DFT results

| Compound | Space group | System | Theory | Result |
|---|---|---|---|---|
| Mg2CdZnO4 | P3m1 | +1.2% biaxial strain in the (0001) plane | GGA-PBEsol | mean electron effective mass 0.24 electron masses |
| K2LiAs | Cmcm | - | B3LYP | calculated band gap 1.78 eV |
| Nb4In3 | I4/mmm | - | PBEsol+DMFT | largest lasting moment of a d shell in the paramagnet 0.117 μB; largest instantaneous moment of a d shell 1.755 μB; mass enhancement of the quasiparticles 1.108 |
| C5H6O2 | P21/c, No. 14 | at p = 3 GPa | rVV10 | lowest optical phonon at the zone centre (negative if imaginary) 58.47 cm⁻¹ |